Calculated properties

formula; space group; case; expt.; theory; result
monoclinic CuBa5C2O2; Pm; -; -; r2SCAN+rVV10; "density 4.67 g/cm3; energy above the convex hull of competing phases 56 meV/atom; cohesion energy 4.77 eV per atom; N(EF) 0.20 per eV per atom"
triclinic Ca2Ge2O8; P-1; -; -; DFT-r2SCAN; "density 3.52 g/cm3; energy above the convex hull of competing phases 85 meV/atom; cohesion energy 4.92 eV per atom"
TiSbTe4; P21/m; -; -; r2SCAN+rVV10; "density 6.26 g/cm3; energy above the convex hull of competing phases 44 meV/atom; cohesion energy 3.38 eV per atom; N(EF) 0.38 per eV per atom"
orthorhombic Cu2TaCaAs3; P2221; -; -; DFT-r2SCAN; "density 6.68 g/cm3; cohesion energy 4.28 eV per atom; N(EF) 0.141 per eV per atom"
trigonal thorium(IV) carbide (ThC); P3m1; -; "ThC (NaCl type, Fm-3m): density = 10.67 g/cm³ (X-ray density); ThC (cubic, Fm-3m): cohesive energy = 7.35 eV per atom (atomization energy from thermochemical data at 298 K)"; DFT-r2SCAN; "density 10.52 g/cm3; cohesion energy 7.16 eV per atom; N(EF) 0.336 per eV per atom"
Sr2Bi2O7; Imma; -; -; DFT-r2SCAN; "density 7.02 g/cm3; energy above the convex hull of competing phases -57 meV/atom; cohesion energy 4.40 eV per atom"
trigonal In2Ge2Te5; P-31m; -; -; r2SCAN+rVV10; "density 5.95 g/cm3; energy above the convex hull of competing phases 43 meV/atom; cohesion energy 3.11 eV per atom; N(EF) 0.04 per eV per atom"
orthorhombic ZrLiON; Cmcm; -; -; r2SCAN+rVV10; "density 4.69 g/cm3; energy above the convex hull of competing phases 9 meV/atom; cohesion energy 6.18 eV per atom"
trigonal Rh2Mg3Sb4; P-3m1; -; -; r2SCAN+rVV10; "density 6.33 g/cm3; energy above the convex hull of competing phases 90 meV/atom; cohesion energy 3.59 eV per atom; N(EF) 0.42 per eV per atom"
tetragonal CoYC; P42/mmc; -; -; DFT-r2SCAN; "density 5.79 g/cm3; cohesion energy 5.86 eV per atom; N(EF) 0.325 per eV per atom"
Th2MnAl3; P63/mmc; -; -; DFT-r2SCAN; "density 7.81 g/cm3; energy above the convex hull of competing phases 7 meV/atom; cohesion energy 4.71 eV per atom; N(EF) 0.66 per eV per atom"
trigonal CoFe3Sb4; P-3m1; -; -; DFT-r2SCAN; "density 8.23 g/cm3; energy above the convex hull of competing phases 133 meV/atom; cohesion energy 3.55 eV per atom; N(EF) 0.61 per eV per atom"
trigonal Mo2AlN5; P-3; no spin; -; DFT-r2SCAN; "density 4.27 g/cm3; cohesion energy 5.50 eV per atom; N(EF) 0.159 per eV per atom"
orthorhombic Ga5Ge2; Cmce; -; -; DFT-r2SCAN; "density 5.78 g/cm3; energy above the convex hull of competing phases 54 meV/atom; cohesion energy 3.08 eV per atom; N(EF) 0.17 per eV per atom"
Sc2WC2; C2/c; -; -; DFT-r2SCAN; "density 7.07 g/cm3; energy above the convex hull of competing phases -37 meV/atom; cohesion energy 6.82 eV per atom; N(EF) 0.39 per eV per atom"
tetragonal BeN2O6; I-42d; -; -; r2SCAN+rVV10; "density 1.19 g/cm3; energy above the convex hull of competing phases 15 meV/atom; cohesion energy 4.23 eV per atom"
monoclinic VSn2O4F; P21/c; -; -; r2SCAN+rVV10; "density 5.81 g/cm3; energy above the convex hull of competing phases 50 meV/atom; cohesion energy 5.20 eV per atom"
monoclinic VAlSeS3; C2/m; -; -; r2SCAN+rVV10; "density 3.25 g/cm3; energy above the convex hull of competing phases 103 meV/atom; cohesion energy 4.38 eV per atom; N(EF) 0.37 per eV per atom"
Mo5N6; P6322; -; -; DFT-r2SCAN; "density 8.18 g/cm3; cohesion energy 5.78 eV per atom; N(EF) 0.05 per eV per atom"
rhombohedral SnSb2Te; R-3m; -; -; r2SCAN+rVV10; "density 6.35 g/cm3; energy above the convex hull of competing phases 10 meV/atom; cohesion energy 3.02 eV per atom; N(EF) 0.04 per eV per atom"
tetragonal CoCuBa2N2; P42/mnm; -; -; DFT-r2SCAN; "density 6.11 g/cm3; energy above the convex hull of competing phases 87 meV/atom; cohesion energy 4.15 eV per atom; N(EF) 0.30 per eV per atom"
monoclinic ZrBi2O5; P21/c; -; -; r2SCAN+rVV10; "density 8.93 g/cm3; energy above the convex hull of competing phases 41 meV/atom; cohesion energy 5.39 eV per atom"
hexagonal zinc monoxide (ZnO); P6222; -; "ZnO (P63mc): cohesive energy = 174 kcal/mol, or 3.77 eV per atom (four-coordinate structure); ZnO (zincite, P63mc): density = 5.6 g/cm³"; DFT-r2SCAN; "density 6.37 g/cm3; energy above the convex hull of competing phases 138 meV/atom; cohesion energy 3.63 eV per atom"
hexagonal ordered Hf0.5Ti0.5B2; P6/mmm; -; -; DFT-r2SCAN; "density 8.11 g/cm3; energy above the convex hull of competing phases 12 meV/atom; cohesion energy 7.05 eV per atom; N(EF) 0.11 per eV per atom"
monoclinic Mo(NH3)4O(OH)·2H2O; Cm; -; -; r2SCAN+rVV10; "density 1.89 g/cm3; energy above the convex hull of competing phases 55 meV/atom; cohesion energy 3.61 eV per atom"
CaC2As2; R3m; -; -; DFT-r2SCAN; "density 3.70 g/cm3; energy above the convex hull of competing phases 162 meV/atom; cohesion energy 4.98 eV per atom; N(EF) 0.13 per eV per atom"
tetragonal Rh8YLuB8; P-4m2; -; -; DFT-r2SCAN; "density 9.39 g/cm3; energy above the convex hull of competing phases 24 meV/atom; cohesion energy 6.27 eV per atom; N(EF) 0.45 per eV per atom"
hexagonal Ir8Fe3Ge; P-62m; -; -; DFT-r2SCAN; "density 17.82 g/cm3; energy above the convex hull of competing phases 174 meV/atom; cohesion energy 6.23 eV per atom; N(EF) 0.94 per eV per atom"
rhombohedral GaBiO3; R3c; -; -; optB86b-vdW; "density 8.86 g/cm3; energy above the convex hull of competing phases 21 meV/atom"
orthorhombic Zn4BaO5; Pmn21; -; -; DFT-r2SCAN; "density 6.23 g/cm3; energy above the convex hull of competing phases 36 meV/atom; cohesion energy 4.06 eV per atom"
hexagonal Ga3Mn4Mo3Sc2C6; P-62m; -; -; DFT-r2SCAN; "density 6.76 g/cm3; energy above the convex hull of competing phases 11 meV/atom; cohesion energy 5.43 eV per atom; N(EF) 0.27 per eV per atom"
tetragonal Pd2Ni2H; P4/mmm; -; -; DFT-PBEsol; "density 10.36 g/cm3; N(EF) 1.41 per eV per atom"